{"compound": "Ge₈SSe₇", "space_group": "Pm, #6", "system": "[010], [100] shear strain component = +3.6%", "method": "rev-vdW-DF2", "mean distance to the nearest neighbour [Å]": 2.565, "shortest distance from S to its first shell of neighbours [Å]": 2.442, "longest distance from S to its first shell of neighbours [Å]": 2.520}
{"compound": "bcc tantalum metal", "system": "under biaxial strain of +1.5% in the (001) plane, other dimensions fixed", "method": "PBEsol", "mean distance to the nearest neighbour [Å]": 2.872, "shortest distance from Ta to its first shell of neighbours [Å]": 2.872, "longest distance from Ta to its first shell of neighbours [Å]": 2.872}